First-principles data

crystal & space group & system & functional & remark & result \\
\hline
pseudomorphic Ag on 1L-WS$_2$ & - & 1 monolayer & r2SCAN+rVV10 & - & WF 5.02 eV; shortest distance between the first layer and substrate S atoms 2.78 angstrom; Bader charge per atom in the first layer 0.04 e; top-layer spin magnetic moment per atom (Hirshfeld, absolute value) 0.00 μB; d-band center of the topmost atomic layer (E$_F$ = 0) -3.65 eV \\
Os & P6$_3$/mmc & freestanding (0001) thin film (t = 4.1 nm), 19 atomic layers & RPBE on rescaled r2SCAN geometries & this method missed its lab check on elements' work functions & work function Φ 5.15 eV \\
initially bare Ru(0001), after adsorbing 4.0 H per nm² & - & 0.76 nm² cell & r2SCAN+rVV10 & this method missed its lab check on level shifts & WF 5.10 eV; modification-induced work function change, ΔΦ 0.03 eV \\
RhAl & Pm$\bar{3}$m & freestanding (110) thin film (t = 0.63 nm), 3 atomic layers, with 8 O atoms/nm² adsorbed in an ordered layer on the top face & RPBE on rescaled r2SCAN geometries & this method missed its lab check on elements' work functions & WF (avg. of top and bottom faces) 5.18 eV \\
Cl adlayer on the Si-terminated NbSi$_2$(10$\bar{1}$2) surface & - & 1.53 nm² cell & rev-vdW-DF2 & the surface itself rearranges; at best metastable in rev-vdW-DF2; may be far too high, as forms that rebuild the surface were set aside & work function at a coverage of 13.0 per nm² 5.59 eV; q$_{Bader}$ per adsorbate (average, 13.0 nm⁻²) -0.65 e \\
Pt(100) substrate with a pseudomorphic Co coating & - & 1 monolayer & r2SCAN+rVV10 & - & WF 4.21 eV; shortest distance between the first layer and substrate Pt atoms 2.56 angstrom; Bader charge per atom in the first layer 0.39 e; top-layer spin magnetic moment per atom (Hirshfeld, absolute value) 2.19 μB; d-band center of the topmost atomic layer (E$_F$ = 0) -1.73 eV \\
O adsorbed on clean Cu(111), coverage 1.5 nm⁻² & - & 0.66 nm² cell & r2SCAN+rVV10 & this method missed its lab check on level shifts & WF 5.24 eV; modification-induced work function change, ΔΦ 0.29 eV \\
atomic silicon on Ni-terminated delta-Ni$_2$Si(100) (axes b < a < c) & - & 1.05 nm² cell & rev-vdW-DF2 & - & work function at a coverage of 1.0 per nm² 5.02 eV; q$_{Bader}$ per adsorbate (average, 1.0 nm⁻²) 0.18 e; work function at a coverage of 3.8 per nm² 5.05 eV; q$_{Bader}$ per adsorbate (average, 3.8 nm⁻²) 0.22 e; work function at a coverage of 7.6 per nm² 4.84 eV; q$_{Bader}$ per adsorbate (average, 7.6 nm⁻²) 0.27 e \\
an adlayer of SiF on Si-terminated tetragonal WSi2(112) & - & 1.24 nm² cell & rev-vdW-DF2 & the surface itself rearranges & work function at a coverage of 4.8 per nm² 5.55 eV; q$_{Bader}$ per adsorbate (average, 4.8 nm⁻²) 0.01 e; work function at a coverage of 8.0 per nm² 6.17 eV; q$_{Bader}$ per adsorbate (average, 8.0 nm⁻²) -0.04 e; work function at a coverage of 11.3 per nm² 6.48 eV; q$_{Bader}$ per adsorbate (average, 11.3 nm⁻²) 0.01 e \\
CoAl & Pm-3m & free-standing 0.8 nm thick (110) film, 4 atomic layers, with 8.9 H atoms/nm² adsorbed in an ordered layer on the top face & PBEsol & this method missed its lab check on elements' work functions & WF (avg. of top and bottom faces) 4.82 eV \\
Co adatom layer on Co/Si-terminated CoSi(100) & - & 1.17 nm² cell & rev-vdW-DF2 & lies above a mixture of thinner and denser layers in rev-vdW-DF2 & work function at a coverage of 17.9 per nm² 4.93 eV; q$_{Bader}$ per adsorbate (average, 17.9 nm⁻²) -0.07 e \\
Pd2Si & P-62m & free-standing 0.45 nm diameter [0001] nanowire, 4 atoms per repeat, as Pd2Si2 & RPBE on rescaled r2SCAN geometries & this method missed its lab check on elements' work functions; partly reconstructed from the ideal cut; counted from a Fermi level inside its gap & work function Φ 4.03 eV \\
Mo & Im-3m & free-standing 1.1 nm thick (100) film, 7 atomic layers, with 10.1 Cl atoms/nm² adsorbed in an ordered layer on the top face & r2SCAN & this method missed its lab check on elements' work functions & WF (avg. of top and bottom faces) 4.36 eV \\
an adlayer of NH on Mo/N-terminated β-Mo2N(001) & - & 1.08 nm² cell & rev-vdW-DF2 & the surface itself rearranges & work function at a coverage of 9.3 per nm² 3.37 eV; q$_{Bader}$ per adsorbate (average, 9.3 nm⁻²) -0.84 e; work function at a coverage of 11.1 per nm² 3.46 eV; q$_{Bader}$ per adsorbate (average, 11.1 nm⁻²) -0.79 e \\
Mo(100) substrate with a pseudomorphic Zn coating & - & 1 monolayer & r2SCAN+rVV10 & the slab's magnetism may be an artefact & WF 4.26 eV; shortest distance between the first layer and substrate Mo atoms 2.66 angstrom; Bader charge per atom in the first layer -0.13 e; top-layer spin magnetic moment per atom (Hirshfeld, absolute value) 0.00 μB \\
Ir & Fm$\bar{3}$m & freestanding (111) thin film (t = 1.78 nm), 8 atomic layers, with 7.8 H atoms/nm² adsorbed in an ordered layer on the top face & PBEsol on rescaled r2SCAN geometries & this method missed its lab check on elements' work functions & WF (avg. of top and bottom faces) 5.54 eV \\
W(110) (clean surface) & - & full inhibitor layer of dichlorodimethylsilane (bound by SiMe2Cl2 → SiC2H6* + 2 Cl*), 1.48 nm² cell, 2.0 molecules per nm² & r2SCAN+rVV10 & its electronic state is in doubt & electron work function 4.00 eV \\
CHC/Pt(111) & - & 1.29 nm² cell & rev-vdW-DF2 & the surface itself rearranges & work function at a coverage of 3.1 per nm² 4.96 eV; q$_{Bader}$ per adsorbate (average, 3.1 nm⁻²) -0.29 e; work function at a coverage of 4.7 per nm² 4.48 eV; q$_{Bader}$ per adsorbate (average, 4.7 nm⁻²) -0.30 e; work function at a coverage of 5.4 per nm² 4.30 eV; q$_{Bader}$ per adsorbate (average, 5.4 nm⁻²) -0.30 e \\
adlayer of MoCp on Si-terminated hexagonal MoSi2(10-11) & - & 1.07 nm² cell & rev-vdW-DF2 & the surface itself rearranges & work function at a coverage of 4.7 per nm² 3.97 eV; q$_{Bader}$ per adsorbate (average, 4.7 nm⁻²) 0.15 e \\
pseudomorphic Ru on Co(0001) & - & 3 monolayers & r2SCAN+rVV10 & - & WF 5.33 eV; shortest distance between the first layer and substrate Co atoms 2.60 angstrom; Bader charge per atom in the first layer -0.07 e; top-layer spin magnetic moment per atom (Hirshfeld, absolute value) 0.01 μB; d-band center of the topmost atomic layer (E$_F$ = 0) -1.90 eV \\
Al(100) substrate with a pseudomorphic Zn coating & - & 2 monolayers & r2SCAN+rVV10 & - & WF 4.40 eV; shortest distance between the first layer and substrate Al atoms 2.74 angstrom; top-layer spin magnetic moment per atom (Hirshfeld, absolute value) 0.00 μB \\
one scandium atom on an unsupported 1H-phase TaS$_2$ monolayer with one sulfur vacancy on the upper side & - & where it lands from above, in a periodic sheet of 47 atoms & rev-vdW-DF2 & - & work function Φ from the vacuum level on the atom's side 4.91 eV \\
γ-TiAl(110) (Al-terminated) with an atomic C adlayer & - & 1.37 nm² cell & rev-vdW-DF2 & the surface itself rearranges; lies above a mixture of thinner and denser layers in rev-vdW-DF2 & work function at a coverage of 4.4 per nm² 4.20 eV; q$_{Bader}$ per adsorbate (average, 4.4 nm⁻²) -2.37 e; work function at a coverage of 6.6 per nm² 4.25 eV; q$_{Bader}$ per adsorbate (average, 6.6 nm⁻²) -2.42 e \\
CH$_3$ adlayer on Al-terminated RuAl(100) & - & 1.07 nm² cell & rev-vdW-DF2 & - & work function at a coverage of 0.9 per nm² 3.73 eV; q$_{Bader}$ per adsorbate (average, 0.9 nm⁻²) -0.80 e; work function at a coverage of 2.8 per nm² 4.30 eV; q$_{Bader}$ per adsorbate (average, 2.8 nm⁻²) -0.78 e; work function at a coverage of 5.6 per nm² 4.90 eV; q$_{Bader}$ per adsorbate (average, 5.6 nm⁻²) -0.75 e \\